| formula | space group | system | theory | ground-state q_Bader(P) [e] | change in P Bader charge relative to the perfect crystal [e] |
|---|---|---|---|---|---|
| zinc-blende InP | F-43m | Nb on In's site, charge +2, atom: P with 1 Nb at 2.40 Å and 3 In at 2.66 Å, 2.4 Å from the defect | DFT (r2SCAN) | -0.93 | -0.11 |